First-principles data

triclinic Co4Ir6RuMo (space group P-1, No. 2) was studied in vdW-DF-cx, where its magnetic moment per atom equals 0.2 Bohr magnetons per atom. Within HISS, a two-dimensional (2D) nanosheet of rhombohedral RuAg2Br6 (space group R-3, No. 148) (1L nanosheet) is found to have a magnetic moment per atom of 0.2 Bohr magnetons per atom.